We ran PBEsol on Al<sub>2</sub>InN<sub>6</sub>Sc<sub>3</sub> in Pmm2, No. 25 and found that its volume is 11 Å³/atom. We ran PBEsol on a (11-20)-oriented CdNSbSi surface in P3m1, No. 156 (5.9 Å slab) (remark: doubtful: it includes the strain energy of another functional's geometry) and found that its surface energy is 0.5 J/m2. When a neutral S-on-Se antisite defect in a sheet of GaSSeTl (simulation box of 36 atoms) is calculated with HSE06@PBE, the theoretical widest gap near the Fermi level is 1.254 eV and the theoretical gap between filled and empty levels is 1.254 eV. When a (0001)-oriented Co<sub>2</sub>Fe<sub>3</sub> surface in R-3m, No. 166 (4.1 Å slab) is calculated with LDA, the surface energy is 3.6 J/m2. When a (11-20)-oriented F<sub>3</sub>Lu surface in P-3m1, No. 164 (7.7 Å slab) is calculated with PBEsol, the electron affinity is 2.0 eV. We ran LDA on a Ti atom occupying a vanadium lattice site in B1 CV (dopant: Ti, 6.25%) and found that its lattice constant a is 4.098 Å, its mean distance from the doped site to its 6 nearest neighbours is 2.072 Å and its change in volume per atom is 0.738 %. When a sheet of CdZnCl4 in C2/m (2 layers) is calculated with PBE+D3(BJ), the cleavage energy is 0.2 J/m2. We ran PBEsol on a (001)-oriented AgCuSn surface in I4/mmm, No. 139 (6.3 Å slab) and found that its density of states within about 0.2 eV of the Fermi level is 0.279 states/eV per atom.